| Crystal | Space group | Case | Method | Remark | Result |
|---|---|---|---|---|---|
| Ta4CdC3 | P63/mmc | - | PBEsol | - | calculated electronic band gap 0.00 eV |
| double perovskite Ba2YSbO6 | Fm-3m | - | mBJ | doubtful | hole effective mass m$_h$* harmonically averaged over directions 1.701 mₑ |
| CdH2F4 | Fddd | - | PBEsol | without LO-TO splitting | highest Γ-point phonon frequency 1685 1/cm |
| Co$_5$Cu$_3$ intermetallic | #166 | +2.25% biaxial strain in the (0001) plane, other dimensions held | BEEF-vdW | - | density of states N(E) averaged over approximately E$_F$ ± 0.2 eV 1.122 states/eV per atom; spin polarization near E$_F$ -74.17 %; maximum spin magnetic moment on a single atom 1.679 Bohr magnetons |
| Ti$_2$V$_2$CN$_3$ | #65 | +1.2% uniaxial strain along [001] | PET-OMat-S (machine-learned potential) | - | volume 9.4 Å3/atom |
| Na4K2I5Cl | C2/m | on the lattice of Na4Ag2I5Cl | HSE12 | - | calculated electronic band gap 5.05 eV |
| Ti$_2$MnRu$_3$ intermetallic | #123 | - | PBEsol+DMFT | - | largest long-lived d-shell local moment in the paramagnetic state 3.379 Bohr magnetons; largest instantaneous d-shell moment m$_{inst}$ 3.595 Bohr magnetons |
| Ti4GaC2Se | P-6m2 | - | HSE06 | - | ΔE$_f$ -1.05 eV/atom |
| BC$_2$V$_6$ | #148 | -1% biaxial strain in the (0001) plane | BEEF-vdW | - | density of states N(E) averaged over approximately E$_F$ ± 0.2 eV 0.792 states/eV per atom |
| La$_2$GeI$_2$ | #166 | at 4 GPa | rev-vdW-DF2 | - | relative volume change -10.47 % |
| TaNbRu$_4$ intermetallic | #164 | - | PBEsol | - | volume 15.1 Å3/atom |
| Hf$_3$PtS$_2$Se$_6$ | #10 | -0.5% uniaxial strain along [010] | rev-vdW-DF2 | - | elastic strain energy 0.254 meV per atom; axial stress under uniaxial loading (tensile positive) -0.640 GPa |
| C$_3$H$_5$N$_9$ | #2 | - | rVV10 | doubtful | hole effective mass m$_h$* harmonically averaged over directions 5.439 mₑ |
| potassium praseodymium sulfide KPrS$_2$ | #166 | - | TASK | - | magnetic moment 0.50 μ_B/atom |
| sodium cadmium bromide Na$_2$CdBr$_4$ | #65 | - | SevenNet-l3i5 (machine-learned potential) | - | ΔE$_f$ -1.37 eV/atom |
| zirconium cobalt nickel silicide Zr$_4$Co$_3$NiSi$_4$ | #121 | +0.5% biaxial strain in the (001) plane | r²SCAN | - | calculated electronic band gap 0.00 eV |